Q: What does r²SCAN on HSE06 geometries give for an As substitutional on Hf (As<sub>Hf</sub>) in m-hafnia (charge 0, spin 1/2, about C1 symmetry, nucleus: O with 3 Hf at 2.13 to 2.23 Å and 1 As at 2.28 Å, 2.28 Å from the atom with the most spin) (remark: this charge is never the stable one)?
A: The quadrupole coupling eQVzz/h of ¹⁷O is -2.47 MHz and the net spin on the atom (in its Voronoi cell) is 0.128 electrons.

Task: estimate the r²SCAN on HSE06 geometries result for Cu on Si's site in alpha-quartz SiO2 (space group P3221) (charge -2, spin 1/2, about C2 symmetry, nucleus: O with 2 Si at 1.61 to 1.65 Å, 4.4 Å from the atom with the most spin, mean of 2 alike).
Answer: quadrupole coupling eQVzz/h of ¹⁷O -4.66 MHz and net spin on the atom (in its Voronoi cell) 0.003 electrons